Calculated properties

When an O atom (bonded to C, and to Hf of the surface) of intact adsorbed acetic acid on (-111)-oriented monoclinic HfO2 after surface hydroxylation (2.3 × 10¹⁴ terminal and 2.3 × 10¹⁴ bridging OH groups/cm²) (surface coverage 0.76 nm⁻²) is calculated with r2SCAN ΔSCF on r2SCAN+rVV10 geometries (remark: its lab check passed, but had no case like this; at best metastable, as a reacted form is lower), the core-level O 1s binding energy (from the vacuum level of the adsorbate-free surface, calibrated to one measured line) is 537.44 eV, the core-level O 1s binding-energy shift (relative to the substrate's own line) is 2.24 eV, the initial-state part of the O 1s shift (relative to the substrate's own line) is 0.95 eV and the final-state (screening) part of the O 1s shift (relative to the substrate's own line) is 1.29 eV.

When a surface C atom (bonded to 3 H, and to C of the adsorbate; 0.2 Å below the adsorbate-free surface's top heavy atom) beside reacted acetic acid (turned into C3H7O2 (with CH3 from the slab, on Si)) on (101) surface of α-cristobalite SiO2 bearing 2.4 trimethylsiloxy and 2.4 OH groups per square nanometer (surface coverage 0.61 nm⁻²) is calculated with r2SCAN on r2SCAN+rVV10 geometries (remark: one of several forms of this termination; other products may be lower), the Bader charge of C (ground state) is 0.02 e and the Bader charge of C (with the core hole, counting its charge) is -1.10 e.

When an N dangling bond (backed by three Ga) near the interface of HfO2 on GaN(0001) (1.3 Å into the GaN from interface 2, the N face, (000-1), of GaN against HfO2) is calculated with HSE06 (remark: one site in one model; a metastable level; the defect moves or rebonds away from this site; this method failed its lab check on Si and SiC), the transition level above valence band of GaN (+1/0) is 1.53 eV, the transition level below conduction band of GaN (+1/0) is 1.68 eV, the transition level above valence band of amorphous HfO2 (+1/0) is 2.20 eV and the transition level below conduction band of amorphous HfO2 (+1/0) is 3.35 eV.

We ran HSE06 on r2SCAN geometries on an O atom (neighbours Ga at 1.88 Å (which has 4 O), In at 2.04 Å (4 O), In at 2.19 Å (4 O); 3.09 Å from the defect) at an O vacancy (charge +2; the missing O was bonded to 1 In, 1 Ga and 1 Zn; nearest metals In at 2.4 Å, Zn at 2.5 Å, Ga at 3.0 Å, Ga at 3.4 Å and Zn at 3.8 Å) in amorphous InGaZnO4 of low density (4.75 g/cm³) (remark: such values missed their lab check; a learned potential made the glass; includes a lasting rearrangement of the glass) and found that its quadrupole coupling C_Q of ¹⁷O is 4.88 MHz and its field-gradient asymmetry η is 0.80.

When In on Si's site next to interstitial C in diamond cubic Si (Fd-3m) (charge -1, Cs symmetry, local vibrational mode: the 2nd highest of 3) is calculated with r2SCAN, the harmonic wavenumber is 814 cm-1, the harmonic wavenumber (64-site cell, one k-point) is 825 cm-1, the harmonic wavenumber (¹³C in place of ¹²C at the defect's C) is 792 cm-1 and the harmonic wavenumber (³⁰Si in place of ²⁸Si at a Si 1.76 Å from the defect's C) is 809 cm-1.

When the reaction CH2CCHCCH* → CHCCHCCH* + H* on Mo(321) is calculated with optB88-vdW//rev-vdW-DF2 (remark: the same calculation in rev-vdW-DF2 missed its lab check), the activation barrier from the adsorbed reactant is 0.49 eV and the energy of the transition state relative to the gas-phase reactant is -5.20 eV.

We ran r2SCAN+rVV10 on intralayer N interstitial in free-standing monolayer 1T-SnSe2 (remark: the same atoms are lower as another defect; such values missed their lab check) and found that its transition level above valence band (0/-1) is 0.78 eV, its transition level below conduction band (0/-1) is 0.32 eV and its transition level relative to the vacuum level (0/-1) is -5.55 eV.

When the reaction Ru(C6H6)(chd)* → Ru(cyclo[CH2CHCHCHCHCH])(C6H6)* + H* on Ru(0001) precovered with 7.5 O per nm² (1.59 nm² cell, chd: 1,3-cyclohexadiene) is calculated with RPBE//rev-vdW-DF2 (remark: any barrier to entering the layer is left out), the energy of the transition state relative to the gas-phase reactant is 1.62 eV.

We ran transition-state theory on optB88-vdW//r2SCAN+rVV10 on the reaction Hf(NMe2)4 → Hf(NMe2)3* + NMe2* (Hf(NMe2)4 = tetrakis(dimethylamido)hafnium) at a full inhibitor layer of pyrrole (bound by pyrrole → C4H4N* + ½ H2; 4.0 per nm²), less one molecule per cell, on clean copper (111) surface (in-plane cell area 1.48 nm², pressure of the gas 10 Pa) (remark: not checked against measurements; from a constrained structure, not a true saddle; the inhibitors move aside, over an unknown barrier; the product can fall back, so it assumes a further step that takes 1 s; with estimated vibrations) and found that its log10 of the net rate per site in s⁻¹, ignoring competing reactions (150 °C) is -1.0, its log10 of the net rate per site in s⁻¹, ignoring competing reactions (250 °C) is -4.4 and its log10 of the net rate per site in s⁻¹, ignoring competing reactions (350 °C) is -6.6.

We ran r2SCAN on HSE06 geometries on a pair made of a Si vacancy defect and an interstitial O atom in 4H-SiC (#186) (4H polytype, charge -1, spin 1/2, on the hexagonal site of Si, about Cs symmetry, nucleus: O with 2 C at 1.51 Å, part of the defect, 2.38 Å from the atom with the most spin) and found that its quadrupole coupling eQVzz/h of ¹⁷O is -12.8 MHz and its net spin on the atom (in its Voronoi cell) is 0.047 electrons.

We ran r2SCAN+rVV10 on bis(tert-butylimido)bis(dimethylamido)molybdenum adsorbed on a full inhibitor layer of bis(dimethylamino)dimethylsilane (bound by SiMe2(NMe2)2 + H* → SiC4H12N* + C2H7N; 1.8 per nm²), less one molecule per cell, on a-Al2O3 (7.2 OH/nm²) (cell footprint 1.11 nm²) (remark: not checked against measurements; crowded by its periodic images; it binds more strongly between the inhibitors; one patch of a glass that a learned potential made; the slab has a lower form) and found that its molecular adsorption energy (negative if bound) is -1.25 eV.

When scission of surface-bound Al(CH3)Cl2 into surface-bound AlCl2 and CH3 on the Al/Ir termination of IrAl(110) is calculated with harmonic transition-state theory on optB88-vdW//rev-vdW-DF2 (remark: the same calculation in rev-vdW-DF2 missed its lab check on barriers; an earlier saddle may be higher; only an estimate, as no saddle converged), the log10 of the forward rate constant in s⁻¹ (200 °C) is 10.2, the log10 of the forward rate constant in s⁻¹ (300 °C) is 10.5, the log10 of the forward rate constant in s⁻¹ (400 °C) is 10.7, the log10 of the backward rate constant in s⁻¹ (300 °C, per site at unit coverages) is 8.7 and the log10 of the reaction probability per collision from the gas (300 °C) is 0.0.

We ran HSE06-D3//r2SCAN+rVV10 on MeCHO adsorbed on β-Si3N4(0001) with 6.0 NH2 and 6.0 NH per nm² (coverage 0.67 per nm², reacted: C2H6NO (with NH2 from the surface, on Si)) (remark: not checked against measurements; other products may be lower) and found that its reactive adsorption energy from the gas (negative if exothermic) is -1.18 eV.

We ran r2SCAN-D4//PBE0-D3(BJ) on the gas-phase reaction W(C6H6)2 → W(C6H6) + C6H6 (remark: not checked against measurements; a ground state's spin is unsure) and found that its bond dissociation enthalpy at 298 K is 385.3 kJ/mol.

When a polar Pca2_1 Hf0.5Zr0.5O2(001) slab between the Ti faces of two TiN(111) electrodes shorted together (8 cation planes thick, ordered alloy, rock-salt TiN strained to fit the film, abrupt single-domain model, polarization counted from cubic fluorite, polarized from bottom to top, with one O vacancy between cation planes 7 and 8 from the bottom, on a site that is fourfold in the bulk, one per 79 Å², neutral cell) is calculated with spin-polarized r2SCAN+rVV10 on geometries relaxed without spin (remark: not checked against measurements; the film became distorted at an interface), the vacancy formation energy (relative to O2 at 0 K, uncorrected) is 5.90 eV.

We ran rev-vdW-DF2 on atomic H on Cp-precovered Rh(111) (2.5 Cp/nm²) (1.57 nm² of surface per periodic cell) and found that its shortest bond from adsorbate H to surface Rh is 1.83 Å.

When magnesium- and tantalum-codoped wurtzite AlN, with 25% and 12.5% of cation sites occupied, respectively ((0001) layer biaxially strained by -2%, one Al30Mg12Ta6N48 quasirandom cell, no configurational averaging) is calculated with r2SCAN+rVV10, the volume per cation site is 22.13 Å³, the c/a ratio is 1.630, the mean internal parameter u is 0.3788 and the mean in-plane stress (positive if tensile) is -7.2 GPa.

We ran r2SCAN-D4//ωB97X-D3(BJ) on gas-phase negative ion formation via e⁻ + CH3Cl → CH2Cl⁻ + H (remark: not checked against measurements) and found that its thermochemical threshold energy at 0 K is 3.52 eV.

When an O vacancy at the 180° domain boundary on the (010) plane in polar Pca2₁ Hf0.5Zr0.5O2 (with the tetragonal pattern reversed and the polar layers in register, which is locally Pbca, cations ordered in planes that alternate along c, charge +1, defect at (0.25, 0.75, 0.25) of the non-polar parent's cell, 3-fold O site, one defect per 53 Å² of wall) is calculated with r2SCAN on r2SCAN+rVV10 geometries (remark: not checked against measurements; uncorrected for its images' field, which can attract the wall), the binding energy to the wall (positive if they attract) is 0.001 eV and the size of its energy difference between the two domains is 0.000 eV.

When an H atom (neighbours Zn at 1.70 Å (which has 4 O); nearest O at 2.32 and 2.50 Å) with the most spin in its sphere at interstitial H (charge 0; as H on metal; nearest metals Zn at 1.7 Å, Zn at 2.8 Å, Ga at 2.9 Å, In at 3.2 Å and In at 3.3 Å) in amorphous indium gallium zinc oxide with an atomic ratio of In:Ga:Zn = 2:1:2 is calculated with r2SCAN (remark: a learned potential made the glass; the structure isn't a minimum in HSE06; this form is never the stable one in HSE06), the isotropic ¹H hyperfine coupling is 983 MHz, the principal ¹H hyperfine value (smallest in size) is 982 MHz, the principal ¹H hyperfine value (middle in size) is 983 MHz and the principal ¹H hyperfine value (largest in size) is 985 MHz.

We ran PBEsol (partly with r2SCAN force constants) + T-matrix and Boltzmann transport on an interstitial Mg atom in wurtzite GaN (#186) (charge +2, defect conc. 1E20 cm-3, w/o free-carrier scattering) (remark: the same calculation in r2SCAN missed its lab check on dopants that give free carriers; the defect's scattering is probably a little low) and found that its lattice thermal conductivity at 300 K (perpendicular to c) is 117 W/(m K) and its lattice thermal conductivity at 300 K (along c) is 111 W/(m K).

When the etch step (*Ge)2(*SiH)GeH + CF3(g) → (*Ge)2(*SiH)Ge• + CHF3(g) (CF3• taking H) on Si0.5Ge0.5(100)-(2×1) with one H per dimer atom (simulation cell with a 1.22 nm² cross-section parallel to the surface) is calculated with HSE06-D3(BJ)//r2SCAN+rVV10 with a CCSD(T) cluster correction (remark: not checked against measurements; one random arrangement of the alloy), the adsorption energy before reaction (negative if bound) is -0.14 eV, the reaction energy (from the separated reactants to the separated products) is -1.59 eV, the reaction energy (from the separated reactants to the adsorbed products, before desorption) is -1.75 eV and the desorption energy of the gaseous product is 0.16 eV.

When an isolated pair of neutral Ag and Bi atoms (lowest electronic state found, relative to the separate atoms) is calculated with scalar-relativistic PBE0 (remark: not checked against measurements), the interaction energy (0.4 Å apart) is 8578.7 eV, the interaction energy (0.45 Å apart) is 6006.6 eV, the interaction energy (0.5 Å apart) is 4352.6 eV, the interaction energy (0.6 Å apart) is 2453.0 eV, the interaction energy (0.7 Å apart) is 1424.4 eV and the interaction energy (0.8 Å apart) is 848.4 eV.

When the isolated neutral He–Cd diatomic system (vs. Ecm, classical scattering on the repulsive part of V(r), lowest state found) is calculated with scalar-relativistic PBE0 (remark: not checked against measurements), the momentum-transfer cross section (at 100 eV) is 1.68 Å², the momentum-transfer cross section (at 300 eV) is 0.831 Å², the momentum-transfer cross section (at 1000 eV) is 0.347 Å² and the momentum-transfer cross section (at 3000 eV) is 0.127 Å².

We ran RPBE + defect scattering theory on O on Si's site in OsSi (Pm-3m) (remark: not checked against measurements; spin-orbit coupling would change it) and found that its residual resistivity in the dilute limit is 12.0 μΩ cm per at.%.

We ran LDA on perovskite SrTiO3 with 1 Hf for Ti in 4 formula units ((001) film at +3% biaxial strain, space group P2, pseudocubic axes a ≤ b) (remark: not checked against measurements; for one orientation of the dopants; its symmetry isn't settled) and found that its lattice constant a is 4.020 Å, its lattice constant b is 4.020 Å, its lattice constant c is 3.816 Å, its volume per formula unit is 61.67 Å³ and its mean bond angle at the anions that join octahedra is 163.8 degrees.

When a vacuum-separated Hf0.5Zr0.5O2 (111) slab containing 5 cation planes and constructed from the nonpolar orthorhombic structure (space group Pbcn) (bare slab biaxially strained by +3%, Hf and Zr on alternating cation planes, indices based on a 4.9 × 5.7 × 5.2 Å unit cell) is calculated with PBEsol on r2SCAN+rVV10 geometries (remark: not checked against measurements), the energy of the equally strained crystal that it was cut from relative to the bulk monoclinic (P21/c) phase without strain is 206.6 meV per cation.

We ran r2SCAN on a Zn atom (neighbours O at 1.92, 1.94 and 1.97 Å; nearest metal Ga at 3.10 Å; 4.38 Å from the defect) at an O vacancy (charge +1; the missing O was bonded to 3 Ga and 1 Zn; nearest metals Ga at 1.6 Å, Zn at 2.2 Å, Ga at 2.5 Å, Ga at 2.5 Å and Ga at 3.2 Å) in amorphous oxide of Ga and Zn in the atomic ratio 5:1 (remark: a learned potential made the glass; this form is never the stable one in HSE06) and found that its net s spin on the atom (in its PAW sphere) is 0.008 electrons, its net p spin on the atom (in its PAW sphere) is 0.005 electrons and its net d spin on the atom (in its PAW sphere) is 0.001 electrons.